| formula | space group | case | theory | remark | specific surface energy [J m⁻²] |
|---|---|---|---|---|---|
| thallium(I) chloride(001) surface | #225 | thickness t = 9.5 Å | MACE-MPA-0 (machine-learned potential) | - | 0.11 |
| Ga4BAs4Sb(11-20) surface | #160 | thickness t = 3.9 Å | r2SCAN+SOC | doubtful: it includes the strain energy of another functional's geometry | 0.38 |
| Hg3BeS4(100) surface | #121 | thickness t = 5.6 Å | N12 | doubtful: it includes the strain energy of another functional's geometry | 0.49 |
| Pt5Rh2Mo2(001) surface | #12 | thickness t = 15.6 Å | LDA | doubtful: it includes the strain energy of another functional's geometry | 3.54 |
| W3Ta(010) surface | #71 | thickness t = 6.7 Å | LDA | doubtful: it includes the strain energy of another functional's geometry | 3.80 |
| Rh2CeGe2(100) surface | #139 | thickness t = 4.1 Å | r²SCAN | doubtful: it includes the strain energy of another functional's geometry | 1.53 |
| Nb2Ta2Ti(110) surface | #12 | thickness t = 4.3 Å | r2SCAN+SOC | - | 2.56 |
| CuP2 | P21/c | (001) surface, 3.4 Å film | GGA-PBEsol | - | 1.05 |